* Cd2HgSTe2 (space group I-4m2, #119): r2SCAN meta-GGA bulk modulus B 46 GPa
* CaScNi2Al4 (space group Amm2): PET-OMat-S (machine-learned potential) arithmetic mean of the Voigt and Reuss shear moduli 46.55 GPa, Young's modulus E in the Hill approximation 117.4 GPa, Poisson's ratio from the Hill-averaged bulk and shear moduli 0.261, speed of sound (longitudinal, polycrystalline) 6.179 km/s, polycrystalline shear wave velocity 3.512 km/s, elastic Debye temperature θ_D 451.5 K